Simulation summary

At the PBEsol level, Hg4TeS3 (P-43m) shows a mean lattice thermal conductivity at 300 K of 0.525 W/(m K) and a mean lattice thermal conductivity at 300 K with a single isotope of each element of 0.526 W/(m K).
At the HSE06 level, Au1 Ta5 (C2/m) shows a lowest optical phonon at the zone centre (negative if imaginary) of 94.23 cm⁻¹.
At the PBEsol level, BaCa3Se4 (Pm-3m) shows a static dielectric constant of 17.
At the mBJ level, wurtzite CdS shows a calculated band gap of 2.7 eV. As measured, it has a band gap of 2.4 eV (295 K).